formula & symmetry & case & functional & remark & result \\
\hline
Nb$_2$C & P$\bar{3}$m1, trigonal & at the r2SCAN equilibrium geometry & PBEsol + Boltzmann transport with a constant relaxation time & the same calculation in r2SCAN missed its lab check on Hall coefficients for a constant mean free path; the lattice has imaginary phonons at 295 K in one or more functionals & ordinary weak-field Hall coefficient at 295 K (negative if electron-like) (field along a) -25.5 ×10⁻¹⁰ m³/C; ordinary weak-field Hall coefficient at 295 K (negative if electron-like) (field along c) -17.2 ×10⁻¹⁰ m³/C; ordinary weak-field Hall coefficient at 295 K (negative if electron-like) (averaged over directions) -22.7 ×10⁻¹⁰ m³/C \\
LaRh$_2$P$_2$ & P4/nmm, tetragonal & at the r2SCAN equilibrium geometry & HSE06 + Boltzmann transport with a constant mean free path & the same calculation in r2SCAN missed its lab check; so anisotropic that a polycrystal's value can lie far from the mean & ordinary weak-field Hall coefficient at 295 K (negative if electron-like) (field along a) 4.76 ×10⁻¹⁰ m³/C; ordinary weak-field Hall coefficient at 295 K (negative if electron-like) (field along c) 2.30 ×10⁻¹⁰ m³/C; ordinary weak-field Hall coefficient at 295 K (negative if electron-like) (averaged over directions) 3.94 ×10⁻¹⁰ m³/C \\
ZrRhP & Pnma, orthorhombic & r2SCAN-optimized geometry with lattice parameters b < a < c & HSE06 + Boltzmann transport with a constant relaxation time & the same calculation in r2SCAN missed its lab check on Hall coefficients for a constant mean free path; its Fermi surface is small, so slight doping could change this greatly; this method found a gap on its coarse mesh, which may be false; the mean Hall coefficient's sign depends on the scattering that is assumed & ordinary weak-field Hall coefficient at 295 K (negative if electron-like) (field along a) -91.3 ×10⁻¹⁰ m³/C; ordinary weak-field Hall coefficient at 295 K (negative if electron-like) (field along b) -114 ×10⁻¹⁰ m³/C; ordinary weak-field Hall coefficient at 295 K (negative if electron-like) (field along c) 125 ×10⁻¹⁰ m³/C; ordinary weak-field Hall coefficient at 295 K (negative if electron-like) (averaged over directions) -26.6 ×10⁻¹⁰ m³/C \\
SrAg$_2$Si$_2$ & I4/mmm, tetragonal & at the r2SCAN equilibrium geometry & r2SCAN with spin–orbit coupling + Boltzmann transport with a constant mean free path & the same calculation in r2SCAN missed its lab check; a component's sign depends on the scattering that is assumed & ordinary weak-field Hall coefficient at 295 K (negative if electron-like) (field along a) -0.696 ×10⁻¹⁰ m³/C; ordinary weak-field Hall coefficient at 295 K (negative if electron-like) (field along c) 0.070 ×10⁻¹⁰ m³/C; ordinary weak-field Hall coefficient at 295 K (negative if electron-like) (averaged over directions) -0.441 ×10⁻¹⁰ m³/C \\
ScRu$_3$C & Pm$\bar{3}$m, cubic & at the r2SCAN equilibrium geometry & r2SCAN with spin–orbit coupling + Boltzmann transport with a constant mean free path & the same calculation in r2SCAN missed its lab check & ordinary weak-field Hall coefficient at 295 K (negative if electron-like) 2.06 ×10⁻¹⁰ m³/C \\
LuTe$_3$ & Cmcm, orthorhombic & at the r2SCAN equilibrium geometry, lattice constants ordered a < c < b & r2SCAN + Boltzmann transport with a constant mean free path & this method missed its lab check; without dispersion, so weakly bound layers or chains may lie too far apart; so anisotropic that a polycrystal's value can lie far from the mean; numerically unsure, as it hardly conducts in one direction & ordinary weak-field Hall coefficient at 295 K (negative if electron-like) (field along a) -0.618 ×10⁻¹⁰ m³/C; ordinary weak-field Hall coefficient at 295 K (negative if electron-like) (field along b) 0.023 ×10⁻¹⁰ m³/C; ordinary weak-field Hall coefficient at 295 K (negative if electron-like) (field along c) -9.11 ×10⁻¹⁰ m³/C; ordinary weak-field Hall coefficient at 295 K (negative if electron-like) (averaged over directions) -3.24 ×10⁻¹⁰ m³/C \\
CaPtCd & Pnma & r2SCAN structure, axes b < a < c & r2SCAN with spin–orbit coupling + Boltzmann transport with a constant relaxation time & the same calculation in r2SCAN missed its lab check on Hall coefficients for a constant mean free path & ordinary weak-field Hall coefficient at 295 K (negative if electron-like) (field along a) 0.521 ×10⁻¹⁰ m³/C; ordinary weak-field Hall coefficient at 295 K (negative if electron-like) (field along b) -1.96 ×10⁻¹⁰ m³/C; ordinary weak-field Hall coefficient at 295 K (negative if electron-like) (field along c) 0.821 ×10⁻¹⁰ m³/C; ordinary weak-field Hall coefficient at 295 K (negative if electron-like) (averaged over directions) -0.206 ×10⁻¹⁰ m³/C \\
RhSn$_4$ & I4$_1$/acd, tetragonal & at the r2SCAN equilibrium geometry & r2SCAN + Boltzmann transport with a constant mean free path & this method missed its lab check; a component's sign depends on the scattering that is assumed; the bands' parts of the mean Hall coefficient nearly cancel, so unequal scattering could change even its sign & ordinary weak-field Hall coefficient at 295 K (negative if electron-like) (field along a) 2.05 ×10⁻¹⁰ m³/C; ordinary weak-field Hall coefficient at 295 K (negative if electron-like) (field along c) -2.04 ×10⁻¹⁰ m³/C; ordinary weak-field Hall coefficient at 295 K (negative if electron-like) (averaged over directions) 0.687 ×10⁻¹⁰ m³/C \\